With r2SCAN+rVV10, we obtain for the reaction [C2HN3]H* + RuO4 → [C2HN3]ORuO2(OH)* at a full inhibitor layer of 1,2,4-triazole (bound by triazole + NH2* → C2H2N3* + NH3; 3.4 per nm²), less one molecule per cell, on amorphous Si3N4 with 4.3 NH2 and 4.3 NH per nm² (1.16 nm² cell) (remark: one patch of a glass that a learned potential made; the slab has a lower form) a partial charge of the reacting C atom at the transition state from Bader analysis of 0.98 e and a partial charge of the reacting H atom at the transition state from Bader analysis of 0.27 e. Calculations on the loss of one F atom from adsorbed AlFI₃ to the Al/Rh-terminated RhAl(110) surface, leaving AlI₃* and F* with harmonic transition-state theory on rev-vdW-DF2 (remark: this method missed its lab check on barriers; an adsorbate has partly split; only an estimate, as no saddle converged; further bonds break past the saddle) yield a 200 °C forward rate constant, log10(k/s⁻¹) of -0.7, a 300 °C forward rate constant, log10(k/s⁻¹) of 1.7 and a 400 °C forward rate constant, log10(k/s⁻¹) of 3.4. Calculations on an ordered monolayer of the silanetriol C12H12O3Si (O-H* + R-Si(OH)3 → O-Si(OH)2R* + H2O, R = biphenyl-4-yl) on α-quartz SiO₂(0001) with a surface concentration of geminal silanols of 9.7 × 10¹⁴ cm⁻² with rev-vdW-DF2 (remark: this kind of calculation missed its lab check; the silanes aren't cross-linked; at one density or more, includes a rearrangement of the surface) yield a surface coverage giving the lowest energy per molecule, out of 3.25 and 4.87 of 3.25 molecules/nm². Calculations on the etch reaction HfF4(s) + 3 CH3SH(g) → HfF(SCH3)3(g) + 3 HF(g) of bulk solid phase of HfF₄ [C2/c] with rev-vdW-DF2//r2SCAN+rVV10 (remark: only r2SCAN+rVV10 has a lab check's verdict) yield a net reaction energy per atom removed of 4.68 eV. With ωB97M-V//ωB97X-D3(BJ), we obtain for the gas-phase dissociation ZrF2(NMe2)⁺ → ZrF(NMe2) + F⁺ (remark: not checked against measurements; a ground state's spin is unsure) a dissociation energy (T = 0 K) of 17.83 eV. With r2SCAN ΔSCF on r2SCAN+rVV10 geometries, we obtain for a C atom (in C7H10Pt; bonded to 3 C and Pt) of reacted Pt(MeCp)Me3 (split into C7H10Pt (on Co) and 2 × CH3 (on Co)) on bare Co(0001) (coverage 1.19 per nm²) (remark: not checked against measurements; other products may be lower) a core-level C 1s binding-energy shift (relative to C bonded to 3 C and Pt in gaseous Pt(MeCp)Me3, after adding the adsorbate-free surface's work function) of -1.30 eV, an initial-state part of the C 1s shift (relative to C bonded to 3 C and Pt in gaseous Pt(MeCp)Me3, after adding the adsorbate-free surface's work function) of 1.03 eV and a final-state (screening) part of the C 1s shift (relative to C bonded to 3 C and Pt in gaseous Pt(MeCp)Me3, after adding the adsorbate-free surface's work function) of -2.33 eV. Calculations on Lu-doped rutile TiO₂ with 1 Lu replacing Ti and 1 interstitial H per 8 formula units (most favorable arrangement found, P1 symmetry, no external stress) with DD-PBE0 on r2SCAN+rVV10 geometries (remark: not checked against measurements; 4f levels left out) yield a computed E_gap of 3.55 eV. With HSE06+rVV10 on r2SCAN+rVV10 geometries, we obtain for single Ta atom on freestanding 1H-MoSe₂ monolayer with one Se vacancy in the top Se layer (remark: not checked against measurements; the path crosses beside the opening; from below, a trap on the path costs more to leave; assumes that the spin changes freely) a penetration barrier from above, relative to the landing site of 4.34 eV and a penetration barrier from below, relative to the landing site of 0.07 eV. With DFT-HSE06, we obtain for CaCu₄Al₈ [I4/mmm, no. 139] (r2SCAN-relaxed structure) a ballistic conductance per unit area across the (001) plane of 0.375 ×10¹⁵ S/m², a ballistic conductance per unit area across the (100) plane of 0.383 ×10¹⁵ S/m², a ballistic conductance per unit area across the (110) plane of 0.424 ×10¹⁵ S/m², a ballistic conductance per unit area across the (101) plane of 0.389 ×10¹⁵ S/m² and a ballistic conductance per unit area across the (111) plane of 0.406 ×10¹⁵ S/m². Calculations on the reaction (O)2Sn(NMe2)2* + H2O → (O)2Sn(NMe2)(OH)* + HNMe2 (co-reactant's ligand exchange; following O-H* + Sn(NMe2)4 → O-Sn(NMe2)3* + HNMe2 and then O-H* + O-Sn(NMe2)3* → (O)2Sn(NMe2)2* + HNMe2; the grafted Sn is bonded to two O of the surface) on hydroxylated rutile SnO2(110), with 4.7 terminal OH and 4.7 bridging OH per nm² (1.29 nm² cell) with RPBE//r2SCAN+rVV10 (remark: not checked against measurements; sensitive to the slab's thickness; the starting fragment isn't quite the equation's) yield a binding energy before reaction (negative if bound) of -0.22 eV, an overall reaction energy, from separated reactants to separated products of -0.52 eV, a reaction energy ΔE, separated reactants → separated products, at the most favorable site found of -0.54 eV, a ΔE_rxn from the separated reactants to the adsorbed products, prior to desorption of -0.45 eV and a desorption energy of the volatile product of -0.07 eV. Calculations on a surface Si vacancy on Si-terminated ZrSi₂(021) (C49 structure) (bulk-truncated surface) with RPBE + transition-state theory with r2SCAN vibrations (remark: the same calculation in r2SCAN missed its lab check on pure metals' adatoms; another, rearranged cut of this plane is lower; this ideal face wouldn't be stable in equilibrium) yield a log10 D_defect (cm²/s) at 300 °C, ∥ [100] of -9.5, a log10 [δ_sD_s (cm³/s)] along [100], 100 °C, stoichiometric compound of -26.8, a log10 [δ_sD_s (cm³/s)] along [100], 300 °C, stoichiometric compound of -20.9 and a log10 [δ_sD_s (cm³/s)] along [100], 400 °C, stoichiometric compound of -19.3. With PBE0-D3(BJ)/SMD//B3LYP-D4, we obtain for the aqueous cleavage of the Si-O bond of Si(OSiH3)(OH)2-OSiH3 (a cluster model of SiO2) by F⁻ (3 further explicit waters, etchant at 1 mol/L, associative path) (remark: this method missed its lab check) a ΔG‡(25 °C, largest rise from reactants or any earlier minimum) of 67.0 kJ/mol and a log10 of the per-bond transition state theory rate in s⁻¹ at 25 °C in 1 M etchant of 1.1.